wurtzite GaN with Lu on 50% of the cation sites, stress-free, one quasi-random Ga24Lu24N48 cell, uniform polarization reversal through the layered hexagonal structure by r2SCAN+rVV10 -> mean travel of the anions relative to the cations 1.042 Å, effective charge of an anion over its travel -3.10 e
gaseous SeH(vinyl), name: hydrido(vinyl)selenium by ωB97X-D3(BJ) -> Se-H distance (center to ligand) 1.464 Å, Se-C distance (center to ligand) 1.894 Å, C-Se-H angle 95 degrees
Al(N(CH₃)₂)Cl* → AlCl* + N(CH₃)₂* on the Al/Rh-terminated RhAl(110) surface by rev-vdW-DF2 -> Al-N distance in the transition state (breaking bond) 2.67 Å, magnitude of the transition state's imaginary frequency (rigid slab) 160 cm-1, net Bader charge on the adsorbate in the transition state 0.30 e, zero-point correction to the forward barrier -0.04 eV
the aqueous equilibrium [As(H2PO4)(OH)2] ⇌ [As(HPO4)(OH)2]⁻ + H⁺, ligand, in any protonation state: phosphate by ωB97M-V/SMD//B3LYP-D4 with no outer waters and a literature proton hydration energy (remark: this method missed its lab check; the method's mean absolute error on like measurements is 4.1 log units) -> pKa at 25 °C 0.4, standard Gibbs energy of reaction at 25 °C 2.1 kJ/mol
gas-phase dissociative electron attachment e⁻ + Si(CH2tBu)(OMe)3 → Si(CH2tBu)(OMe)2⁻ + OCH3 by r2SCAN-D4//ωB97X-D3(BJ) (remark: not checked against measurements) -> thermochemical threshold energy at 0 K 3.82 eV
substrate-free HfO₂ film with a thickness of 8 cation layers, cut parallel to the (001) plane of the polar Pca21 crystal, polar axis [001], coverage of 2 H₂O per 26 Å² on each face, with 1 H⁺ per 26 Å² shifted from the positive face to the negative face by PBEsol on r2SCAN+rVV10 geometries (remark: not checked against measurements; sensitive to the arrangement of H) -> vacuum level at the polarization's positive face minus that at its negative face 0.82 eV
SiH2(NEt2)2 adsorbed on fluorinated monoclinic ZrO2(-111), with 18.0 F per nm², molecular adsorption, coverage 0.75 nm⁻² by r2SCAN+rVV10 (remark: the surface is metastable, as it has a lower form; a bond of the surface opens) -> net Bader charge on the adsorbate 0.17 e, vacuum level shift on adsorption -0.73 eV
gas-phase ion-pair formation e⁻ + VO(OMe)2 → V(OMe)2⁺ + O⁻ + e⁻ by ωB97M-V//ωB97X-D3(BJ) (remark: not checked against measurements; unsure, as CCSD(T) disagrees) -> thermochemical threshold energy at 0 K 11.35 eV